Simulation summary

compound; symmetry; system; method; remark; result
diamond cubic silicon; Fd-3m, #227; complex formed by C at an interstitial site and In on a lattice site, charge -1, Cs symmetry, local vibrational mode: the highest of 3; r2SCAN; -; "share of the mode's kinetic energy (on the defect's C) 0.83; share of the mode's kinetic energy (on a Si 1.78 Å from the defect's C, the higher in share of 2 such) 0.07; share of the mode's kinetic energy (on a Si 1.76 Å from the defect's C) 0.05; share of the mode's kinetic energy (on a Si 1.78 Å from the defect's C, the lower in share of 2 such) 0.04; angle of the motion from a ⟨111⟩ direction (for the defect's C) 13 degrees"
low-density a-InGaZnO4 model with ρ = 4.75 g·cm⁻³; -; "O atom (bonded to 2 In and 1 Ga; 2.72 Å from the defect) at interstitial H (charge -1; as a hydroxyl; nearest metals Ga at 2.4 Å, Ga at 2.5 Å, Zn at 2.5 Å, Zn at 3.2 Å and In at 3.4 Å)"; r2SCAN; "such values missed their lab check; a learned potential made the glass; metals trap two of the electrons, and in HSE06 such forms are almost never as stable as charge +1; includes a lasting rearrangement of the glass"; "quadrupole coupling C_Q of ¹⁷O 4.40 MHz; field-gradient asymmetry η 0.50"
thermal (plasma-free) ALD of Ir on Ir(111), Ir(acac)(CO)2 + O3 chemistry; -; doses: 10 Pa for 2 s then 100 Pa for 10 s, with 5 s purges, acac: acetylacetonate; a mean-field microkinetic model on r²SCAN+rVV10//rev-vdW-DF2 (worse than guessing on published processes); "this model missed its lab check; the model has no sink for the precursor's carbon, so any that stays limits growth; saturation is unsure, as dense layers rebuild the surface; self-limited growth"; "net Ir growth per cycle (200 °C) 3.2 atoms/nm²; net Ir growth per cycle (300 °C) 3.7 atoms/nm²"
amorphous SiO2 with 4.1 OH per nm²; -; "trimethylaluminium adsorbed on a full inhibitor layer of bis(dimethylamino)dimethylsilane (bound by SiMe2(NMe2)2 + H* → SiC4H12N* + C2H7N; 2.1 per nm²), 1.45 nm² cell"; optB88-vdW//r²SCAN+rVV10; "not checked against measurements; one patch of a glass that a learned potential made; the slab has a lower form"; molecular adsorption energy (negative if bound) -1.26 eV